DFT results

When a Ga atom (bonded to 4 O; 3.39 Å from the defect) at an O vacancy (charge +2; the missing O was bonded to 2 In and 1 Ga; nearest metals In at 2.4 Å, In at 2.5 Å, Ga at 3.0 Å, In at 3.2 Å and Ga at 3.4 Å) in amorphous In-Ga-O with In:Ga = 3:1 is calculated with LAK on r2SCAN geometries (remark: such values missed their lab check; a learned potential made the glass), the NQCC C_Q for Ga-71 is -15.2 MHz.
We ran GGA-PBEsol on wurtzite Al$_{0.75}$Sc$_{0.25}$N doped with Zn on 18.8% of cation sites and charge-compensated by vacancies on 6.25% of the N sites (zero pressure, one Al$_{27}$Sc$_{12}$Zn$_9$N$_{45}$ SQS) (remark: the same calculation in HSE06 missed its lab check) and found that its calculated energy gap (counting any defect levels) is 1.30 eV.